DFT results

When Re impurity in Os (P6$_3$/mmc) is calculated with r²SCAN (remark: this method missed its lab check on differences between solutes), the Q$_{vac}$ (equilibrium, from the most stable site) is 6.53 eV.

When Os impurity in Ru (P6$_3$/mmc) is calculated with RPBE on r²SCAN geometries (remark: the same calculation in r2SCAN missed its lab check on differences between solutes), the Q$_{vac}$ (equilibrium, from the most stable site) is 5.11 eV.

When Mg impurity in Hf (P6$_3$/mmc) is calculated with r²SCAN (remark: this method missed its lab check on differences between solutes), the Q$_{vac}$ (equilibrium, from the most stable site) is 3.50 eV.

We ran PBEsol on r²SCAN geometries on Zn impurity in W (Pm$\bar{3}$n) (remark: the same calculation in r2SCAN missed its lab check on differences between solutes) and found that its Q$_{vac}$ (equilibrium, from the most stable site) is 6.46 eV.

When Na impurity in Zr (P6$_3$/mmc) is calculated with PBEsol on r²SCAN geometries (remark: the same calculation in r2SCAN missed its lab check on differences between solutes), the Q$_{vac}$ (equilibrium, from the most stable site) is 2.61 eV.

We ran PBEsol on r²SCAN geometries on Sc impurity in Ir (Fm$\bar{3}$m) (remark: the same calculation in r2SCAN missed its lab check on differences between solutes) and found that its Q$_{vac}$ (equilibrium, from the most stable site) is 4.55 eV.

When Ti impurity in Al (Fm$\bar{3}$m) is calculated with r²SCAN (remark: this method missed its lab check on differences between solutes), the Q$_{vac}$ (equilibrium, from the most stable site) is 2.35 eV.

We ran optB86b-vdW on r²SCAN geometries on Ir impurity in Mo (Im$\bar{3}$m) (remark: the same calculation in r2SCAN missed its lab check on differences between solutes) and found that its Q$_{vac}$ (equilibrium, from the most stable site) is 3.49 eV.